First-principles data

rSCAN gives CuScSiO4 in #24 (at 3 GPa) an electron effective mass m* of 0.68 m_e.
MACE-MPA-0 (machine-learned potential) gives Ba2BiNbO6 in #38 a V/N of 17.3 A^3/atom.
PBE predicts that CdCu2O3 in #119 has a density of 6.236 g cm⁻³, a ⟨d_NN⟩ of 2.029 Å, a lattice parameter a of 3.656 Å, a unit-cell edge length c of 11.45 Å and an average nearest-neighbor distance at the 4-coordinate Cu site of 1.990 Å.
non-SCC DFTB (tight binding) predicts that silica (SiO2) in #139 (+1.5% biaxial strain in the (001) plane, other dimensions held) has an elastic strain energy of 6.663 meV per atom and an average in-plane stress (tensile positive) of 4.163 GPa.
LDA gives BaPbZr2O6 in #25 (+1.5% biaxial strain in the (001) plane) a V/N of 14.5 A^3/atom.
r²SCAN+D3(BJ) gives InAlGaAs3 in #8 a hole conductivity effective mass (directional harmonic mean) of 0.153 m_e.
GW (G0W0@PBE) gives Al2PAs in Pmn21 a calculated band gap of 2.02 eV.
PBEsol predicts that defect chalcopyrite mercury thiogallate (+1% biaxial strain in the (001) plane) has a lowest zone-centre optic mode frequency (negative when imaginary) of 57.52 1/cm, an ε_∞ (isotropic average) of 6.892 and a directionally averaged long-wavelength refractive index of 2.625. When unstrained HgGa2S4 (I-4) is measured, the refractive index is 2.5549 (at 600.9 nm, along c, 298 K).
LDA gives InGa4P3As2 in R3m a V/N of 21.9 A^3/atom.
PW91 predicts that MnFePd3Ni3 in #38 has a magnetic moment of 1.18 μ_B/atom.
PBE0@PBE predicts that Li8PbO6 in R-3 (-1.6% uniaxial strain along [0001]) has a calculated lowest direct band-gap energy E_dir of 4.971 eV.
PET-MAD-S 1.6 (machine-learned potential) gives CaMgS2 in #227 a B_0 of 70 GPa.
PBE gives VRh2As12 in #15 a lattice parameter a of 18.03 Å, a unit cell dimension b of 6.164 Å, a unit-cell edge length c of 11.47 Å and a cell angle beta (conventional cell) of 116.5 deg.
PBE gives Li2TaNbO6 in #148 (at 3 GPa) a (V − V_0)/V_0 of -1.997 %.
LDA predicts that TaNbN2 in #150 (+1.5% uniaxial strain along [1-100]) has a calculated band gap of 0.00 eV.
SCAN gives Li2F in P-3m1 (+1.6% uniaxial strain along [11-20]) (remark: doubtful) a N(E) within ~0.2 eV of E_F of 0.123 states/eV per atom.